intermetallic Fe$_3$Cd$_2$ (space group No. 166) by r2SCAN => D$_{calc}$ 8.19 g cm⁻³, formation energy ΔE$_{cp}$ relative to the most competing phases 249 meV/atom, E$_{coh}$ 2.98 eV/atom, electronic DOS g(E$_F$) 0.47 per eV per atom
lithium lanthanum aluminum germanide LiLaAlGe$_2$ (space group No. 156) by r2SCAN => D$_{calc}$ 4.64 g cm⁻³, formation energy ΔE$_{cp}$ relative to the most competing phases 133 meV/atom, electronic DOS g(E$_F$) 0.50 per eV per atom
titanium tantalum oxide TiTa$_2$O$_6$ (space group No. 12) by r2SCAN => D$_{calc}$ 8.19 g cm⁻³, formation energy ΔE$_{cp}$ relative to the most competing phases 30 meV/atom, E$_{coh}$ 7.19 eV/atom, electronic DOS g(E$_F$) 0.23 per eV per atom
GeO$_2$Rh (space group No. 166) by r2SCAN => D$_{calc}$ 6.80 g cm⁻³, E$_{coh}$ 4.49 eV/atom, electronic DOS g(E$_F$) 0.127 per eV per atom
intermetallic MnOs$_3$ (space group No. 194) by r2SCAN => D$_{calc}$ 19.13 g cm⁻³, formation energy ΔE$_{cp}$ relative to the most competing phases 91 meV/atom, E$_{coh}$ 6.86 eV/atom, electronic DOS g(E$_F$) 0.95 per eV per atom
BaMnSnS4 (space group Fdd2) by r2SCAN+rVV10 => D$_{calc}$ 3.85 g cm⁻³, formation energy ΔE$_{cp}$ relative to the most competing phases 7 meV/atom, E$_{coh}$ 4.35 eV/atom; vs lab value: density = 3.74 g/cm³ (orthorhombic, directly measured density)
KBr (potassium bromide) (space group No. 221) by r2SCAN => D$_{calc}$ 3.14 g cm⁻³, formation energy ΔE$_{cp}$ relative to the most competing phases 52 meV/atom, E$_{coh}$ 3.03 eV/atom; vs lab value: KBr (NaCl type, Fm-3m): density = 2.75 g/cm³ (293 K, X-ray); KBr (rocksalt, Fm-3m): cohesive energy = 142.1 kcal/mol (single crystal, atomization enthalpy from heat of formation)
Sc4Hf3O12 (space group P-1) by r2SCAN => D$_{calc}$ 6.83 g cm⁻³, formation energy ΔE$_{cp}$ relative to the most competing phases 15 meV/atom, E$_{coh}$ 7.46 eV/atom
CeCrN2 (space group Pnma) by r2SCAN => D$_{calc}$ 7.50 g cm⁻³, formation energy ΔE$_{cp}$ relative to the most competing phases 41 meV/atom, E$_{coh}$ 5.54 eV/atom
Mn5FeCo4 (space group P4/mmm) by r2SCAN => D$_{calc}$ 7.92 g cm⁻³, formation energy ΔE$_{cp}$ relative to the most competing phases 166 meV/atom, E$_{coh}$ 4.03 eV/atom, electronic DOS g(E$_F$) 0.65 per eV per atom
magnesium chromium arsenide MgCrAs (space group No. 38) by r2SCAN => D$_{calc}$ 4.79 g cm⁻³, formation energy ΔE$_{cp}$ relative to the most competing phases 132 meV/atom, E$_{coh}$ 3.09 eV/atom, electronic DOS g(E$_F$) 0.01 per eV per atom
cesium thallium selenide CsTlSe$_2$ (space group No. 140) by r2SCAN => D$_{calc}$ 5.90 g cm⁻³, E$_{coh}$ 2.78 eV/atom